tetragonal chromium nitride CrN (I4/mmm), neutral Vac_{N}, supercell size: 32 atoms, chemical potential limit: Cr-rich / DFT (PBE) / defect formation energy: 0.33 eV
P, Si_{P} in a sheet, substituted fraction x = 1/32 / DFT (PBEsol) / net magnetic moment of the simulation cell (spin only): 1 μ_B / maximum local spin moment: 0.195 μ_B
rhombohedral ordered Cd0.5Hg0.5Te (R3m), (11-20) surface plane, film thickness 9.4 Å / HSE06 hybrid DFT / calculated minimum direct band gap: 1.617 eV
orthorhombic intermetallic AuGa (Pnma), (100) surface plane, film thickness 6.2 Å / PET-MAD-S 1.6 (machine-learned potential) / surface energy γ: 0.88 J m⁻²
orthorhombic ordered Hf0.5Ti0.5Si2 (Amm2), (010) surface plane, film thickness 3.6 Å / PET-OMAD-S (machine-learned potential) / surface energy γ: 2.10 J m⁻²
wurtzite Si0.5Ge0.5, (10-10) surface plane, slab thickness 13.5 Å, H-passivated / DFT (PBEsol) / surface energy γ relative to the bulk crystal and gas-phase H2: 0.246 J m⁻²
orthorhombic PdPtGeSi (Pmn21) / MACE-MPA-0 (machine-learned potential) / atomic volume: 15.8 Å³ per atom
Al3BAs4 (P3m1), C substituting for As (site 4 of 4), 1 in 16 / DFT (PBEsol) / substitutional energy: 1.07 eV
tetragonal lanthanum nickel silicide LaNiSi (I41md), (100) surface plane, film thickness 10.5 Å / PET-OMat-S (machine-learned potential) / surface energy γ: 1.14 J m⁻²
monoclinic ordered Sr0.5Ca0.5Si2 (P2/c) / PET-OMAD-S (machine-learned potential) / ΔHf: -0.42 eV per atom
monoclinic copper indium aluminum oxide Cu3In2AlO6 (C2/m) / DFT (PBE) / shear modulus (VRH average): 45.69 GPa / Young's modulus (Voigt–Reuss–Hill average): 123.4 GPa / Poisson's ratio νH in the Hill approximation: 0.350 / longitudinal acoustic velocity (polycrystalline average): 5.805 km/s / polycrystalline shear wave velocity: 2.785 km/s
rhombohedral Sb2Te3 (R-3m), atomically thin sheet, 2 monolayers / PBE+D3(BJ) / cleavage energy Ecl: 0.47 J m⁻²